interstitial H near the Si<sub>0.75</sub>Ge<sub>0.25</sub>/Si(001) interface, with the Si<sub>0.75</sub>Ge<sub>0.25</sub> pseudomorphic, 4.1 Å into Si, measured from interface 1, 2 Si bonds (q = +1), 1 Si bonds (q = -1) by hybrid DFT (HSE06) (remark: one site in one model; a metastable level; its depth differs with its charge; this method missed its lab check; includes rebonding) -> vertical CTL from q = +1 to q = 0 with respect to the Si<sub>0.75</sub>Ge<sub>0.25</sub> VBM 0.70 eV, Franck-Condon relaxation energy in charge state 0 after the vertical transition from +1 0.04 eV, vertical CTL from q = 0 to q = +1 with respect to the Si<sub>0.75</sub>Ge<sub>0.25</sub> VBM 0.61 eV, Franck-Condon relaxation energy in charge state +1 after the vertical transition from 0 0.05 eV, ΔQ between the relaxed geometries of charge states +1 and 0 5.3 amu^½ Å
O vacancy near the interface of SiO<sub>2</sub> on Si-strained Si<sub>0.75</sub>Ge<sub>0.25</sub>(001), in Si<sub>0.75</sub>Ge<sub>0.25</sub>, 0.2 Å from interface 2, bonded to 2 Si atoms by hybrid DFT (HSE06) (remark: one site in one model; one charge is only metastable; a charge may be bound only by the small cell; this method missed its lab check; includes rebonding) -> vertical CTL from q = +2 to q = +1 with respect to the Si<sub>0.75</sub>Ge<sub>0.25</sub> VBM -0.04 eV, Franck-Condon relaxation energy in charge state +1 after the vertical transition from +2 1.00 eV, ΔQ between the relaxed geometries of charge states +2 and +1 8.6 amu^½ Å
Si vacancy near the interface of HfO2/SiO2 on Si0.75Ge0.25(001) strained to Si, 7.3 Å into the Si0.75Ge0.25 from interface 1, the upper (001) face of Si0.75Ge0.25 against SiO2, at a site bonded to 2 Ge + 2 Si by hybrid DFT (HSE06) (remark: one site in one model; one charge is only metastable; a nearby site is lower; a lower state of another sort isn't counted; not converged with the cell's size; this method missed its lab check) -> vertical CTL from q = +2 to q = +1 with respect to the Si<sub>0.75</sub>Ge<sub>0.25</sub> VBM -0.16 eV, Franck-Condon relaxation energy in charge state +1 after the vertical transition from +2 0.17 eV, ΔQ between the relaxed geometries of charge states +2 and +1 2.6 amu^½ Å